Simulation summary

formula & symmetry & case & method & result \\
\hline
La-Ir-Zn compound La₂IrZn & P2₁/m, no. 11 & 193Ir Mössbauer parameters & r²SCAN & isomer shift (IS) at the Ir site relative to Ir metal 2.17 mm/s \\
MgIrBr6 & C2/m & 193Ir Mössbauer spectrum & r²SCAN+rVV10 & isomer shift (IS) at the Ir site relative to Ir metal -1.23 mm/s \\
Zr-Fe-Ir compound Zr₃Fe₈Ir & R3m, no. 160 & 193Ir Mössbauer parameters & r²SCAN & isomer shift (IS) at the Ir site relative to Ir metal 0.34 mm/s \\
Hf-Mn-Ir compound Hf₃MnIr₂ & Cmmm, no. 65 & 193Ir Mössbauer parameters & r²SCAN & isomer shift (IS) at the Ir site relative to Ir metal 1.49 mm/s \\
holmium iridium silicide (HoIrSi₃) & I4mm, no. 107 & 193Ir Mössbauer parameters & r²SCAN & isomer shift (IS) at the Ir site relative to Ir metal 0.83 mm/s \\
iridium zinc silicide (Ir₂ZnSi) & Fm3̄m, no. 225 & 193Ir Mössbauer parameters & r²SCAN & isomer shift (IS) at the Ir site relative to Ir metal -1.09 mm/s; ΔEQ(Ir) 0.00 mm/s \\
W-Ni-Ir compound WNi₂Ir₂ & C2/m, no. 12 & 193Ir Mössbauer parameters & r²SCAN & isomer shift (IS) at the Ir site relative to Ir metal 0.88 mm/s \\
Ti₂Mn₂Ir₂GeSi & P4̄m2, no. 115 & 193Ir Mössbauer parameters & r²SCAN & isomer shift (IS) at the Ir site relative to Ir metal 0.39 mm/s \\
molybdenum iridium boride (Mo₂IrB₂) & Pnnm, no. 58 & 193Ir Mössbauer parameters & r²SCAN & isomer shift (IS) at the Ir site relative to Ir metal 0.40 mm/s \\
Rh-Ir-Ga compound Rh₂IrGa₄ & Cmmm, no. 65 & 193Ir Mössbauer parameters & r²SCAN & isomer shift (IS) at the Ir site relative to Ir metal -0.60 mm/s \\
Y-Ir-Ga compound Y₂IrGa₃ & Cm, no. 8 & 193Ir Mössbauer parameters & r²SCAN & isomer shift (IS) at the Ir site relative to Ir metal 0.58 mm/s \\
magnesium iridium chloride (MgIrCl₆) & C2, no. 5 & 193Ir Mössbauer parameters & r²SCAN+rVV10 & isomer shift (IS) at the Ir site relative to Ir metal -1.18 mm/s \\
Zr-Ir compound Zr₃Ir & Cmcm, no. 63 & 193Ir Mössbauer parameters & r²SCAN & isomer shift (IS) at the Ir site relative to Ir metal 2.61 mm/s \\
lanthanum iridium phosphide (LaIr₂P) & P6₂22, no. 180 & 193Ir Mössbauer parameters & r²SCAN & isomer shift (IS) at the Ir site relative to Ir metal 0.51 mm/s \\
Y3IrSi3 & C2/m & 193Ir Mössbauer spectrum & r²SCAN & isomer shift (IS) at the Ir site relative to Ir metal 0.06 mm/s \\
Sr-Mg-Rh-Ir compound Sr₂Mg₆RhIr & Fm3̄m, no. 225 & 193Ir Mössbauer parameters & r²SCAN & isomer shift (IS) at the Ir site relative to Ir metal 1.01 mm/s; ΔEQ(Ir) 0.00 mm/s \\
Ir-Pt-Au compound IrPt₂Au & R3̄m, no. 166 & 193Ir Mössbauer parameters & r²SCAN & isomer shift (IS) at the Ir site relative to Ir metal -0.45 mm/s \\
Sr-Ir-Zn compound SrIr₄Zn₈ & I4/mmm, no. 139 & 193Ir Mössbauer parameters & r²SCAN & isomer shift (IS) at the Ir site relative to Ir metal -0.29 mm/s \\
Y2RhIrGa4 & Amm2 & 193Ir Mössbauer spectrum & r²SCAN & isomer shift (IS) at the Ir site relative to Ir metal 0.43 mm/s \\
strontium calcium iridium oxide (Sr₂CaIrO₆) & Fm3̄m, no. 225 & 193Ir Mössbauer parameters & r²SCAN & isomer shift (IS) at the Ir site relative to Ir metal 1.25 mm/s \\
La-Ir-Pt-Ga compound La₂IrPt₃Ga₄ & P4̄m2, no. 115 & 193Ir Mössbauer parameters & r²SCAN & isomer shift (IS) at the Ir site relative to Ir metal -0.23 mm/s \\
Hf-Ir-Pt compound Hf₄IrPt₃ & Pmm2, no. 25 & 193Ir Mössbauer parameters & r²SCAN & isomer shift (IS) at the Ir site relative to Ir metal 1.82 mm/s \\
MgIrAuZn & Pmmm & 193Ir Mössbauer spectrum & r²SCAN & isomer shift (IS) at the Ir site relative to Ir metal -1.11 mm/s \\
strontium iridium tin nitride (Sr₅IrSnN₂) & P4/mmm, no. 123 & 193Ir Mössbauer parameters & r²SCAN+rVV10 & isomer shift (IS) at the Ir site relative to Ir metal 1.93 mm/s \\